GeSi5 [Pmma], P substitutional on Si (site 2 of 5), 1 in 40 / DFT (PBEsol) / calculated widest DOS gap near the Fermi level E_F: 0.354 eV / calculated energy gap between occupied and unoccupied states: 0.000 eV
Ti4PdPt3Sn3Si [R3m] / PET-OMAD-S (machine-learned potential) / S-wave velocity of the polycrystalline material: 2.473 km s⁻¹ / elastic-constant Debye temperature T_D: 311.0 K
WSnTe2Se2 [P-1] / r2SCAN meta-GGA / heat of formation: -0.18 eV/atom
vanadium gallium sulfide V4GaS8 [F-43m], (001) face, 14.4 Å film / r2SCAN meta-GGA / mean density of states in a window of roughly ±0.2 eV centred on E_F: 0.131 states/eV per atom / spin polarization around the Fermi energy: -90.19 % / highest spin moment of any atom: 1.454 μB
Li-Mg compound LiMg7 [P-6m2], Zr substitutional on Li, 11.1% Zr / r2SCAN meta-GGA / a-axis lattice constant: 6.343 Å / cell parameter along the c axis: 5.100 Å / average distance from the impurity site to the 12 nearest atoms: 3.155 Å / volumetric strain based on volume per atom: 0.356 %
thallium metavanadate(010) surface [Pbcm], 21.9 Å film / PBE+U / ionization potential (IP): 6.68 eV
zinc-blende silicon carbide / DFT (PBE) / bulk modulus B_0: 212 GPa; vs measured: bulk modulus 225 GPa (β (3C), 298 K, from elastic constants)
Ge4SSe3 [Pmc21] / rev-vdW-DF2 / electron band mass: 0.24 mₑ